Simulation summary

MgCd2ZnO4 [P3m1] by MACE-MPA-0 (machine-learned potential) → wavenumber of the lowest-lying optical phonon at the Brillouin zone centre (negative if imaginary) 40.58 cm⁻¹
W4Nb [C2/m, #12] by PET-OMat-S (machine-learned potential) → wavenumber of the lowest-lying optical phonon at the Brillouin zone centre (negative if imaginary) 127.6 cm⁻¹
ordered Ba0.5Ca0.5TiO3 [I-42m, #121], on the lattice of SrCaTi2O6 by DFT-r2SCAN → wavenumber of the lowest-lying optical phonon at the Brillouin zone centre (negative if imaginary) -60.75 cm⁻¹
AlGaNP [Pmc21, #26] by PET-OMat-S (machine-learned potential) → wavenumber of the lowest-lying optical phonon at the Brillouin zone centre (negative if imaginary) 106.8 cm⁻¹
ordered Sn0.5Ge0.5 [C2/m, #12], +0.75% biaxial strain in the (001) plane by PET-OMAD-S (machine-learned potential) → wavenumber of the lowest-lying optical phonon at the Brillouin zone centre (negative if imaginary) 44.20 cm⁻¹
ordered Sn0.5Ge0.5Se [Cm, #8] by DFT-PBE → wavenumber of the lowest-lying optical phonon at the Brillouin zone centre (negative if imaginary) 63.97 cm⁻¹
Li6PBi [P-6m2], +1.5% biaxial strain in the (0001) plane by DFT-PBE → wavenumber of the lowest-lying optical phonon at the Brillouin zone centre (negative if imaginary) 75.67 cm⁻¹
WNb4Si5 [R-3m, #166] by PET-MAD-S 1.6 (machine-learned potential) → wavenumber of the lowest-lying optical phonon at the Brillouin zone centre (negative if imaginary) 73.93 cm⁻¹
cubic lithium bismuthide, +2.4% biaxial strain in the (001) plane, other dimensions held by PBE+D3(BJ) → wavenumber of the lowest-lying optical phonon at the Brillouin zone centre (negative if imaginary) 167.6 cm⁻¹
MoTi2HfN4 [P3m1, #156] by PET-MAD-S 1.6 (machine-learned potential) → wavenumber of the lowest-lying optical phonon at the Brillouin zone centre (negative if imaginary) 115.3 cm⁻¹
Zn2MgO3 [P3m1, #156] by CHGNet 0.3.0 (machine-learned potential) → wavenumber of the lowest-lying optical phonon at the Brillouin zone centre (negative if imaginary) 53.42 cm⁻¹
GaBaBO3Cl2 [P63/m, #176] by SevenNet-l3i5+D3(BJ) (machine-learned potential) → wavenumber of the lowest-lying optical phonon at the Brillouin zone centre (negative if imaginary) -72.01 cm⁻¹
Pd3VZr2Si3 [Amm2, #38] by PET-OMat-S (machine-learned potential) → wavenumber of the lowest-lying optical phonon at the Brillouin zone centre (negative if imaginary) 86.38 cm⁻¹
rhombohedral bismuth(III) selenide by GFN1-xTB (tight binding) → wavenumber of the lowest-lying optical phonon at the Brillouin zone centre (negative if imaginary) 46.28 cm⁻¹
purple gold (AuAl2) by DFT-PBEsol → wavenumber of the lowest-lying optical phonon at the Brillouin zone centre (negative if imaginary) 229.2 cm⁻¹
HfZrO4 [P-4m2] by DFT (LDA) → wavenumber of the lowest-lying optical phonon at the Brillouin zone centre (negative if imaginary) 111.7 cm⁻¹